Q: What does r²SCAN give for HfZr2TiN4 in Cmmm?
A: The calculated band gap is 0.00 eV.